Calculations on tetragonal Sm2Ti2O5S2 (I4/mmm, No. 139) with DFT-r2SCAN yield a S 3p orbital occupancy per atom of 4.7 and a sulfur 3p band centre (filled states only, valence band top at zero) of -1.69 eV.
Calculations on triclinic BaAu6Al4 (P1, No. 1) with DFT-r2SCAN yield a cell volume per atom of 20.5 Å3/atom.
With DFT-r2SCAN, we obtain for monoclinic Y5MgSe6 (C2/m, No. 12) an imaginary dielectric function ε_2 (interband only) at 3 eV of 1.2 and an imaginary dielectric function ε_2 (interband only) at 5 eV of 6.3.
Calculations on orthorhombic Cu2AgAu4 (Pbam, No. 55) with DFT-r2SCAN yield a lightness (L*) of 83, a CIELAB red-green coordinate a* of 2, a b* of 11 and a chroma C* of 11.
Calculations on monoclinic Tl2PbHfS4 (C2/c, No. 15) with r2SCAN+rVV10 yield an E_f of -1.06 eV per atom.
With DFT-r2SCAN, we obtain for cubic Mo3Ni2N (P4_132, No. 213) a σ_abs/V for a small spherical nanoparticle in water at λ = 400–700 nm of 9.2 μm²/μm³ and a σ_abs/V for a small spherical nanoparticle in water at λ = 700–1350 nm of 2.8 μm²/μm³.
Calculations on tetragonal Sc2WCo5B2 (P4/mbm, No. 127) with DFT-r2SCAN yield a J_s of 0.31 T and a spin polarization at E_F of 77 %.
Calculations on trigonal PbGd2I2 (P-3m1, No. 164) with r2SCAN+rVV10 shifted to the HSE06 gap yield an ordinary refractive index at 589 nm of 1.64 and a refractive index along the c axis at 589 nm of 3.12.
Calculations on Sr2VO4 (P21/c) with r2SCAN+U shifted to the HSE06 gap yield a direct absorption onset at α = 1 μm⁻¹ of 2.82 eV, a calculated offset of the absorption onset above the band gap of 0.01 eV, a direct absorption onset at α = 10 μm⁻¹ of 5.81 eV, an absorption coefficient at 589 nm from direct transitions of 0.00 per μm and an ideal solar cell efficiency for a 0.5 μm thick absorber with direct absorption only of 3.3 %.
With DFT-r2SCAN, we obtain for tetragonal Cr2NiRu (P4/mmm, No. 123) a magnitude of the Ni quadrupole coupling constant of 2.68 MHz, a max. NQR freq. (Ni) of 1.34 MHz, an electric field gradient V_zz at Ru of 2.32 ×10²¹ V/m², an electric field gradient asymmetry η at the ruthenium nucleus of 0.00, a magnitude of the Ru quadrupole coupling constant of 25.9 MHz and a max. NQR freq. (Ru) of 7.76 MHz.
Calculations on the 99Ru Mössbauer effect in trigonal SrPdRuO6 (P312, No. 149) with DFT-r2SCAN yield a ruthenium isomer shift referenced to metallic ruthenium of 0.27 mm/s, a Ru quadrupole coupling constant of 0.49 mm/s, an electric field gradient V_zz at Ru of 6.32 ×10²¹ V/m² and an electric field gradient asymmetry η at the ruthenium nucleus of 0.75.
Calculations on NiZrBr6 (P-31m) with r2SCAN+U+rVV10 yield a calculated direct band gap of 2.48 eV.
With r2SCAN+U, we obtain for LiLa4NiO8 (Cmmm) a magnetic moment of 0.00 μB per atom.
Calculations on hexagonal Ta4InGeC2 (P-6m2, No. 187) with DFT-r2SCAN yield a wavelength of the dip in reflectivity of 480 nm and a reflectivity at the dip of 45 %.
With DFT-HSE06, we obtain for tetragonal Fe2Pd9Sn (P4/mmm, No. 123) a calculated bandgap of 0.00 eV.
Calculations on Mn2NbV3(PO4)6 (P1) with r2SCAN+U yield a shortest P–O bond length of 1.49 angstrom, a shortest Nb–O bond length of 1.91 angstrom, a shortest V–O bond length of 1.92 angstrom and a shortest Mn–O bond length of 2.16 angstrom.